Relaxed structures from a DFT study of an O vacancy near the interface of amorphous SiO2 on β-Ga2O3(010)

They can include metastable forms and reference structures, such as a clean host or a free molecule. Learned potentials proposed many of the starting structures, and made any amorphous part.

A periodic cell (Ga128O351Si80, charge +1, net moment 1 μB), relaxed in HSE06:
559
Lattice="9.5114 11.2917 0 -14.9839 11.2917 0 0 0 24.9266" pbc="T T T"
O 1.213 3.106 0.13
O -1.525 14.383 0.157
O -3.498 5.144 0.343
O -2.306 2.747 0.442
O -5.039 14.04 0.441
O -6.223 16.434 0.357
Ga -5.517 5.122 0.513
Ga -2.475 6.749 0.482
O -4.625 10.516 0.533
O 7.61 10.508 0.529
Ga -8.258 16.387 0.528
Ga -5.221 18.048 0.497
Ga 0.219 4.549 0.575
Ga -2.515 15.846 0.566
Ga -10.872 12.206 0.682
Ga 1.381 12.19 0.653
O -7.646 7.048 0.782
O 4.601 7.043 0.787
O -3.843 8.088 0.782
O -8.244 9.627 0.815
O 4.006 9.627 0.809
O -8.868 12.662 0.833
O 3.378 12.661 0.832
O -9.738 15.477 0.786
O 2.523 15.485 0.758
O -6.592 19.376 0.787
O 1.125 6.104 0.9
O -1.61 17.399 0.9
O 0.484 8.789 0.974
Ga -6.666 10.406 0.994
Ga 5.584 10.404 0.998
Ga -14.402 11.234 1.015
Ga -2.152 11.217 1.005
O -12.765 11.967 1.032
O -0.514 11.956 1.007
O -2.214 20.08 0.976
Ga 2.884 6.419 1.215
Ga 0.146 17.726 1.211
O -1.512 6.824 2.057
O -4.251 18.127 2.066
O -0.718 4.147 2.176
Ga 0.407 7.462 2.213
Ga -9.335 9.567 2.23
Ga 2.92 9.555 2.228
O -2.236 9.808 2.203
O -3.469 15.454 2.158
Ga -2.335 18.757 2.215
O -4.984 21.103 2.199
O 0.002 1.194 2.319
O -5.32 5.923 2.264
O 1.791 10.961 2.329
O -2.734 12.482 2.298
Ga -10.533 15.136 2.31
Ga 1.72 15.144 2.276
O -8.059 17.199 2.276
Ga -2.49 3.42 2.388
Ga -6.587 7.235 2.391
Ga 5.664 7.223 2.394
O -5.905 8.955 2.371
O 6.33 8.952 2.375
O -10.455 10.972 2.365
Ga -7.891 12.848 2.413
Ga 4.359 12.854 2.412
Ga -0.866 13.106 2.409
O -11.207 13.43 2.382
O 1.038 13.436 2.355
O -7.148 14.535 2.384
O 5.108 14.537 2.381
Ga -5.239 14.723 2.384
O 3.163 5.157 2.514
O -9.81 7.737 2.503
O 2.43 7.733 2.495
Ga -3.977 9.092 2.493
O -6.621 11.508 2.514
O 5.611 11.501 2.523
Ga -13.099 13.074 2.477
O 0.438 16.458 2.503
Ga -6.725 20.39 2.494
Ga 0.278 4.321 3.743
Ga -5 4.608 3.732
O -3.003 4.839 3.741
Ga -2.362 6.583 3.709
Ga -1.079 9.964 3.711
Ga -2.478 15.641 3.72
O -5.741 16.131 3.739
Ga -5.114 17.879 3.71
Ga -3.831 21.246 3.714
Ga -1.016 0.902 3.788
O -2.227 2.275 3.828
O 0.866 6.074 3.844
O 0.033 8.524 3.79
O -8.282 9.658 3.842
Ga 1.558 12.004 3.821
Ga -3.757 12.196 3.767
O -4.953 13.575 3.818
O -1.226 14.304 3.792
Ga -7.747 15.884 3.753
O -1.872 17.381 3.833
O -2.709 19.818 3.786
O 1.525 2.986 3.853
O -7.512 6.958 3.926
O 4.728 6.955 3.924
O -3.63 7.907 3.865
O 3.937 9.665 3.854
Ga -6.464 10.232 3.943
Ga 5.766 10.22 3.949
O -4.418 10.453 3.875
O 7.813 10.454 3.88
O -12.711 11.705 3.9
O -0.462 11.731 3.877
Ga -10.68 11.99 3.89
O -8.864 12.618 3.934
O 3.371 12.634 3.932
O -9.568 15.298 3.891
O 2.691 15.315 3.854
O -6.388 19.196 3.861
Ga 2.874 6.356 4.006
Ga 0.135 17.665 3.994
O -0.051 1.098 5.348
O -0.703 4.058 5.284
O -5.234 5.715 5.332
O -1.454 6.741 5.306
Ga 0.373 7.363 5.347
O -2.034 9.735 5.311
O -2.779 12.388 5.326
Ga -0.995 13.065 5.27
O 1.002 13.364 5.317
Ga -5.26 14.742 5.345
O -3.428 15.353 5.271
O -7.97 17.003 5.343
O -4.196 18.032 5.299
Ga -2.373 18.67 5.343
O -4.798 21.015 5.305
Ga -2.53 3.444 5.351
O 3.159 5.123 5.446
Ga -6.46 7.074 5.434
Ga 5.775 7.058 5.437
O -9.899 7.651 5.412
O 2.344 7.653 5.41
O 6.335 8.849 5.385
O -5.884 8.855 5.385
Ga -3.877 9.12 5.389
Ga -9.265 9.411 5.361
Ga 2.941 9.432 5.372
O -10.506 10.756 5.403
O 1.734 10.823 5.39
Ga -7.849 12.748 5.447
Ga -13.201 13.007 5.351
O -11.221 13.286 5.387
O -7.218 14.489 5.353
O 5.017 14.485 5.359
Ga -10.583 15.048 5.417
Ga 1.68 15.126 5.379
O 0.409 16.439 5.437
Ga -6.639 20.406 5.386
O -6.642 11.368 5.462
O 5.579 11.358 5.471
Ga 4.393 12.746 5.451
O -2.282 2.193 6.809
O 1.536 2.874 6.836
Ga 0.314 4.233 6.801
Ga -5.021 4.492 6.84
O -3.028 4.72 6.819
Ga -2.466 6.494 6.828
O -3.647 7.9 6.84
Ga 1.484 12.168 6.762
O -4.982 13.494 6.806
O -1.205 14.168 6.793
Ga -2.414 15.548 6.786
O -5.749 16.018 6.811
Ga -5.208 17.797 6.825
O -6.411 19.184 6.834
Ga -1.051 0.851 6.861
O 0.897 5.986 6.888
O 0.145 8.48 6.922
O -8.284 9.554 6.918
O 3.924 9.558 6.933
Ga -1.038 9.87 6.858
Ga -6.432 10.127 6.916
Ga 5.788 10.119 6.923
O -4.389 10.406 6.892
O 7.818 10.397 6.891
O -12.693 11.646 6.898
O -0.381 11.627 6.932
Ga -10.716 11.905 6.93
Ga -3.751 12.154 6.862
O -8.896 12.488 6.936
O 2.648 15.2 6.941
Ga -7.754 15.779 6.851
O -1.835 17.296 6.883
O -2.625 19.771 6.906
Ga -3.802 21.167 6.855
Ga 2.923 6.244 6.978
O 4.782 6.849 6.965
O -7.458 6.852 6.957
O 3.327 12.454 6.951
O -9.601 15.202 6.971
Ga 0.18 17.578 6.974
Ga -2.515 3.298 8.318
O -0.685 3.939 8.307
Ga -3.897 9.075 8.346
Ga -13.205 12.961 8.292
Ga -0.894 12.994 8.261
O 4.972 14.328 8.339
O -7.232 14.36 8.318
Ga -5.233 14.619 8.305
O -3.395 15.233 8.296
Ga -6.654 20.362 8.342
O -0.021 0.971 8.381
O -5.151 5.661 8.373
O -1.494 6.624 8.393
Ga 0.359 7.197 8.425
O 2.356 7.519 8.43
O -9.9 7.58 8.417
O -5.91 8.808 8.401
O 6.311 8.806 8.4
O -2.031 9.638 8.403
O -6.673 11.32 8.428
O 5.518 11.319 8.447
O -2.693 12.268 8.38
O 1.043 13.264 8.364
O -7.879 16.956 8.38
O -4.233 17.914 8.386
Ga -2.386 18.522 8.419
O -4.802 20.911 8.387
O 3.151 5.036 8.46
Ga -6.42 6.995 8.498
Ga 5.824 6.983 8.502
Ga -9.295 9.344 8.451
Ga 2.895 9.309 8.455
O -10.519 10.716 8.486
Ga 4.248 12.633 8.528
Ga -7.93 12.651 8.485
O -11.227 13.255 8.471
O 0.418 16.361 8.453
Ga -10.53 15.035 8.601
Ga 1.706 15.048 8.576
O -2.938 4.535 9.738
O -5.655 15.836 9.744
O -2.155 2.071 9.826
O 1.428 2.724 9.817
Ga 0.272 4.135 9.84
O -3.722 7.786 9.756
O -4.859 13.37 9.808
O -1.264 14.049 9.793
Ga -2.452 15.463 9.827
O -6.476 19.075 9.752
Ga -4.891 4.338 9.853
O 0.89 5.852 9.934
Ga -2.548 6.356 9.877
Ga -6.454 10.122 9.863
Ga 5.793 10.108 9.857
O -4.414 10.341 9.867
O 7.802 10.34 9.865
Ga -3.699 12.01 9.905
Ga 8.533 12.009 9.934
Ga -7.609 15.631 9.864
O -1.834 17.172 9.911
Ga -5.278 17.662 9.88
Ga -3.827 20.975 9.946
Ga 2.898 6.232 9.964
O -7.457 6.85 9.99
O 4.787 6.853 9.997
O -0.024 8.194 10.018
O -8.304 9.58 9.975
O 3.914 9.581 9.977
Ga -1.052 9.663 9.954
O -12.717 11.448 9.973
O -0.286 11.396 10.033
Ga -10.787 11.948 9.979
O -8.968 12.473 10.004
O 2.782 15.366 10.046
Ga 0.154 17.568 9.965
O -2.809 19.495 10.014
O 3.201 12.379 10.081
O -9.451 15.384 10.062
Ga 1.497 11.825 10.565
O 5.122 14.348 11.197
O -7.115 14.351 11.205
Ga -2.516 3.165 11.295
O 3.494 5.014 11.33
O -9.87 7.538 11.316
O 2.387 7.497 11.33
Ga -4.114 8.731 11.298
Ga -13.222 12.885 11.267
Ga -1.017 12.995 11.276
Ga -5.255 14.444 11.283
O 0.756 16.319 11.332
Ga -6.858 20.012 11.298
O -0.653 3.785 11.425
Ga -6.938 5.708 11.352
O -5.008 5.678 11.378
O -2.319 9.551 11.385
O -11.387 13.135 11.405
O -3.391 15.103 11.405
Ga -9.669 16.996 11.358
O -7.739 16.973 11.389
O -5.094 20.855 11.389
O 6.3 9.131 11.493
O -5.925 9.159 11.502
O -6.837 11.399 11.483
O 5.413 11.38 11.502
O 0.045 0.793 11.592
Ga 0.592 7.089 11.632
Ga 3.119 9.105 11.588
Ga -9.18 9.188 11.58
O -2.627 12.075 11.563
Ga -8.011 12.829 11.559
Ga 4.284 12.825 11.596
O 0.791 13.184 11.605
Ga -2.161 18.464 11.63
O -2.396 6.132 11.68
O -5.131 17.453 11.683
O -10.63 10.366 11.811
O 1.657 10.372 11.875
Ga -11.545 14.768 12.195
Ga 0.643 14.867 12.321
O 1.633 3.118 12.545
Si -3.829 6.21 12.463
Si -2.235 10.733 12.489
Si -6.562 17.509 12.472
Si -4.997 22.037 12.495
Si 5.571 10.136 12.582
Si -6.685 10.165 12.574
O -1.158 14.484 12.566
O -0.004 8.457 12.698
O -2.802 19.798 12.701
Si 0.291 4.086 12.777
O 0.591 5.633 12.769
O -4.106 7.741 12.816
Si -2.502 15.457 12.777
O -2.18 16.994 12.751
O -6.861 19.036 12.826
O -2.455 2.3 12.896
O -0.702 11.007 12.913
O -12.964 11.066 12.852
O -5.141 13.573 12.875
O -8.083 9.534 12.973
O 4.164 9.52 12.99
Si -11.711 9.947 12.977
Si 0.533 9.897 13.038
O -9.085 12.834 12.983
O 3.155 12.855 12.981
O -7.141 6.228 13.113
O 5.082 6.233 13.11
O -3.23 10.424 13.67
O -10.404 15.026 13.728
O -5.938 21.708 13.718
O -3.741 5.271 13.765
O 6.448 10.612 13.817
O -5.817 10.657 13.816
O 1.854 15.049 13.787
O -6.452 16.565 13.77
O -0.396 3.431 14.073
O -3.178 14.809 14.08
Si -9.259 13.825 14.194
Si 2.996 13.831 14.215
Si -1.735 2.539 14.302
Si -4.471 13.843 14.297
Si -10.439 16.67 14.322
Si 1.835 16.709 14.352
O 1.071 9.95 14.545
O -11.212 9.991 14.512
O -7.918 14.586 14.547
Si -4.459 10.875 14.647
O 4.343 14.573 14.581
Si 7.793 10.851 14.668
O 3.004 5.533 14.811
O 0.279 16.846 14.8
O -1.461 1.105 15.018
Si -3.951 4.258 14.995
O -4.151 12.412 15.004
Si -6.701 15.543 14.987
O -2.657 3.383 15.314
O -5.427 14.64 15.311
O -9.892 13.095 15.457
O 2.364 13.072 15.459
O -6.698 5.496 15.596
O 1.294 7.473 15.629
O -9.456 16.73 15.568
O -1.451 18.792 15.588
Si -11.013 9.117 15.856
Si 1.252 9.084 15.901
O -4.559 9.933 15.934
O 7.684 9.919 15.959
Si 2.341 6.308 16.088
Si -0.413 17.629 16.064
O -4.292 5.005 16.372
O -7.049 16.282 16.367
O -7.938 18.698 16.415
O -5.152 7.43 16.483
O -7.078 9.216 16.512
O 2.658 9.534 16.54
O -9.599 9.558 16.494
O 5.176 9.231 16.598
Si -5.583 5.907 16.691
O -8.666 7.108 16.736
Si -8.353 17.175 16.66
O 3.6 7.088 16.755
Si 6.741 8.926 16.812
Si -5.516 8.959 16.794
O -12.127 9.474 16.971
O 0.123 9.465 16.987
Si -10.338 13.292 16.983
Si 1.918 13.282 16.986
O 1.652 5.241 17.118
O -11.858 12.767 17.068
O 0.393 12.771 17.062
O -1.101 16.561 17.095
Si 3.816 8.636 17.2
Si -8.44 8.661 17.151
O 2.014 14.844 17.408
O -10.263 14.851 17.416
O 2.857 12.447 17.998
O -9.385 12.464 17.99
O -6.105 5.584 18.189
O -8.87 16.886 18.168
O 0.822 1.864 18.313
O -1.91 13.156 18.304
O -1.704 2.1 18.381
O 6.98 9.083 18.379
O -5.357 9.191 18.361
O -4.435 13.401 18.377
O -3.436 10.945 18.493
O 8.808 10.937 18.476
Si -12.64 12.676 18.477
Si -0.39 12.676 18.472
O -6.984 13.283 18.527
O 5.258 13.268 18.529
Si -12.273 9.671 18.574
Si -0.035 9.666 18.59
Si -1.624 16.763 18.642
O -0.505 5.355 18.74
Si 1.104 5.448 18.654
Si -9.696 15.621 18.739
Si 2.569 15.61 18.742
O -3.232 16.68 18.741
O -8.534 8.649 18.771
O 3.699 8.614 18.817
Si -0.495 1.189 18.923
Si -3.228 12.492 18.925
O 1.597 6.945 18.959
O -1.205 8.66 19.023
O -12.705 11.161 18.972
O -0.449 11.164 18.974
O -1.108 18.25 18.955
O -3.909 19.943 19.035
Si -2.962 2.643 19.226
Si -8.442 13.03 19.181
Si 3.804 13.011 19.188
Si -5.692 13.953 19.218
O -2.831 4.245 19.33
O -5.557 15.556 19.312
O -10.916 9.441 19.417
O 1.311 9.419 19.446
Si -4.417 9.981 19.369
Si 7.859 9.96 19.372
O -11.866 13.615 19.527
O 0.386 13.618 19.518
Si -9.872 8.225 19.593
Si 2.348 8.196 19.619
O -8.877 14.535 19.613
O 3.368 14.515 19.623
O -10.872 16.088 19.732
O 1.386 16.085 19.722
O 1.624 4.431 19.809
O -1.103 15.731 19.785
Si -1.674 5.242 19.855
Si -4.402 16.548 19.852
O -2.411 6.638 20.096
O -5.139 17.942 20.115
Si -2.153 8.207 20.228
O -3.582 8.913 20.21
Si 3.005 3.744 20.306
Si 0.272 15.039 20.293
Si -4.851 19.507 20.252
O -6.26 20.25 20.263
O -5.307 10.846 20.393
O 6.93 10.824 20.365
O -8.518 12.018 20.424
O 3.731 11.994 20.427
O -0.563 1.149 20.558
O -3.291 12.468 20.56
O -5.681 13.421 20.748
O 6.557 13.393 20.752
O 2.644 7.812 21.14
O -9.57 7.857 21.117
Si 7.46 12.126 21.197
Si -4.779 12.158 21.204
O -0.988 4.838 21.281
O -3.717 16.119 21.271
O -1.469 8.618 21.628
O -4.156 19.896 21.654
Si -9.222 11.69 21.848
Si 3.018 11.664 21.848
O -10.738 12.231 21.838
O 1.509 12.225 21.828
O -11.758 14.696 21.87
O 0.489 14.695 21.858
O -9.008 10.126 22.176
O 3.216 10.096 22.164
Si -9.376 8.6 22.531
Si 2.86 8.57 22.543
Si -1.134 4.216 22.746
O -4.891 11.912 22.745
O 7.353 11.87 22.738
Si -3.86 15.508 22.74
O -0.253 2.868 22.845
Si -11.546 13.305 22.771
Si 0.705 13.304 22.758
O -2.716 3.845 22.943
O -2.975 14.163 22.853
O -5.444 15.145 22.947
O -8.434 12.532 22.975
O 3.81 12.494 22.981
O -13.068 12.744 22.972
O -0.815 12.747 22.973
O 4.089 7.733 23.238
O -8.157 7.752 23.233
Si -1.89 8.725 23.164
Si -4.607 20.018 23.183
O -10.71 8.447 23.432
O -3.427 9.321 23.366
O -6.148 20.607 23.374
O 1.531 8.417 23.451
Si 0.766 2.113 23.85
O -1.922 7.28 23.823
O -4.641 18.576 23.849
O -0.856 9.707 23.919
Si -1.964 13.399 23.857
O -3.583 21.008 23.941
O -5.867 6.283 24.038
O -0.833 5.025 24.114
O -3.545 16.325 24.096
O -8.607 17.548 24.05
Si -6.946 7.442 24.22
Si 5.305 7.423 24.222
O -10.911 13.503 24.209
O 1.346 13.5 24.195
O -6.017 8.818 24.297
O 6.235 8.797 24.281
Si -3.234 3.746 24.442
Si -7.963 12.889 24.429
Si 4.285 12.88 24.426
O -7.479 14.466 24.401
O 4.767 14.454 24.387
Si -5.964 15.044 24.444
O -0.147 0.888 24.515
Si -11.533 9.445 24.462
Si 0.699 9.429 24.457
O -10.698 10.783 24.477
O 1.542 10.765 24.454
O -2.878 12.171 24.51
Ga -4.775 12.267 24.475
Ga 7.469 12.261 24.464
Si -4.443 9.118 24.574
Si -7.18 20.403 24.569
O -6.64 11.973 24.787
O 5.61 11.973 24.792
